Calculations on C15 TaV2 (Fd-3m) (-1.6% biaxial strain in the (111) plane) with r²SCAN yield a length of lattice vector a of 7.078 Å, a density of 10.61 g cm⁻³, a mean nearest-neighbour distance of 2.624 Å, a shortest Ta nearest-neighbour distance of 2.900 Å, a distance from Ta to its farthest first-shell neighbor of 3.140 Å and a lattice strain perpendicular to the (111) planes of 2.206 %. Experimentally, unstrained TaV2 (MgCu2 type, Fd-3m) has a = 7.16 Å (neutron diffraction). With r²SCAN, we obtain for LiMgInO3 (Imm2) a length of lattice vector a of 3.097 Å, a lattice parameter b of 4.269 Å, a lattice parameter c of 9.279 Å, a density of 5.254 g cm⁻³ and a mean nearest-neighbour distance of 2.128 Å. With HSE06, we obtain for BaAg2SnS2Se2 (C2) (biaxial ε_∥ = +1%, (001) plane) a length of lattice vector a of 11.00 Å, a lattice parameter b of 7.514 Å, a lattice parameter c of 6.986 Å, a density of 5.221 g cm⁻³, a mean nearest-neighbour distance of 2.576 Å and a shortest Ag nearest-neighbour distance of 2.466 Å. Calculations on stannite Cu2CdSnS4 (I-42m) with HSE06 yield a length of lattice vector a of 5.617 Å, a lattice parameter c of 10.91 Å, a density of 4.692 g cm⁻³, a mean nearest-neighbour distance of 2.378 Å, a shortest Cd nearest-neighbour distance of 2.546 Å and a distance from Cd to its farthest first-shell neighbor of 2.546 Å. Measurements on it find a = 5.586, c = 10.834 Å (stannite, 300 K) and a density of 4.778 g/cm³ (stannite, 300 K, X-ray). Calculations on cubic perovskite cesium magnesium chloride (pressurized to 1 GPa) with r²SCAN yield a length of lattice vector a of 5.034 Å, a density of 3.431 g cm⁻³, a mean nearest-neighbour distance of 2.726 Å, a shortest Mg nearest-neighbour distance of 2.517 Å, a distance from Mg to its farthest first-shell neighbor of 2.517 Å and a volume change of -2.597 %. Measurements on CsMgCl3 (hexagonal, CsNiCl3 type, P63/mmc) at ambient pressure find a density of 3.07 g/cm³ (single crystal, directly measured density). Calculations on In4As3Sb (R3m) (biaxial ε_∥ = -0.5%, (0001) plane) with r²SCAN yield a length of lattice vector a of 4.377 Å, a lattice parameter c of 43.29 Å, a density of 5.588 g cm⁻³, a mean nearest-neighbour distance of 2.662 Å, a shortest As nearest-neighbour distance of 2.636 Å and a distance from As to its farthest first-shell neighbor of 2.668 Å. With r²SCAN, we obtain for Rb2NaIrO6 (Fm-3m) a length of lattice vector a of 8.440 Å, a density of 5.327 g cm⁻³ and a mean nearest-neighbour distance of 2.133 Å. With HSE06, we obtain for MgCd2Zn4O7 (Cm) (biaxial ε_∥ = +1%, (001) plane) a length of lattice vector a of 10.43 Å, a lattice parameter b of 3.118 Å, a lattice parameter c of 9.323 Å, a density of 6.853 g cm⁻³, a mean nearest-neighbour distance of 2.125 Å and a shortest O nearest-neighbour distance of 2.083 Å. With r²SCAN, we obtain for La3Ga2 (I4/mmm) (+1.5% biaxial strain in the (001) plane) a length of lattice vector a of 3.917 Å, a lattice parameter c of 18.62 Å, a density of 6.466 g cm⁻³, a mean nearest-neighbour distance of 3.227 Å, a shortest La nearest-neighbour distance of 3.197 Å and a distance from La to its farthest first-shell neighbor of 3.960 Å. Calculations on LiBeP (F-43m) with r²SCAN yield a length of lattice vector a of 5.363 Å, a density of 2.020 g cm⁻³ and a mean nearest-neighbour distance of 2.322 Å. Measurements on LiBeP (anti-PbFCl type, P4/nmm) find a density of 1.98 g/cm³. Calculations on TiSi3C4 (P3m1) (+1.6% uniaxial strain along [1-100]) with r²SCAN yield a length of lattice vector a of 3.161 Å, a lattice parameter c of 10.38 Å, a density of 3.363 g cm⁻³, a mean nearest-neighbour distance of 1.908 Å, a shortest C nearest-neighbour distance of 1.879 Å and a distance from C to its farthest first-shell neighbor of 2.075 Å. With r²SCAN, we obtain for BaMgAsBr (P4/nmm) (+2% biaxial strain in the (110) plane) a length of lattice vector a of 4.794 Å, a lattice parameter c of 10.59 Å, a density of 4.321 g cm⁻³, a mean nearest-neighbour distance of 2.985 Å, a shortest Br nearest-neighbour distance of 3.213 Å and a distance from Br to its farthest first-shell neighbor of 3.440 Å.